{"compound": "W2Ru7Co", "space_group": "P3m1, trigonal", "system": "+2.25% shear deformation between [1-100] and [0001]", "method": "hybrid DFT (HSE06)", "remark": "doubtful: the cells may be in different spin or electronic states, so their differences needn't come from the stated change", "electronic DOS in a window of about ±0.2 eV centered on the Fermi energy [states/eV per atom]": 0.666, "spin polarisation near the Fermi level [%]": 0.85, "maximum spin magnetic moment on a single atom [μ_B]": 1.926}
{"compound": "Zr3PtNiCuAl3", "space_group": "P-6, hexagonal", "method": "mBEEF", "electronic DOS in a window of about ±0.2 eV centered on the Fermi energy [states/eV per atom]": 0.504}